Within HSE06, the point defect Pd_{Hf} in baddeleyite-type HfO2 (charge +1, spin 1/2, about C1 symmetry, nucleus: Hf with 7 O at 2.03 to 2.33 Å, 2.33 Å from the atom with the most spin) (remark: hardly checked against measurements for such a metal; the isotropic part lacks core polarization) is found to have a principal ¹⁷⁷Hf hyperfine value (smallest in size) of -11.5 MHz, a principal ¹⁷⁷Hf hyperfine value (middle in size) of -12.2 MHz and a principal ¹⁷⁷Hf hyperfine value (largest in size) of -13.7 MHz.